compound; space group; theory; result
Ag3 La2 Sr1 Zn3; P-62m; PET-OMat-S (machine-learned potential); atomic volume 25 Å3/atom
C4 Mg1 N8 Sn3; R-3m; GGA-PBEsol; bulk modulus B0 71 GPa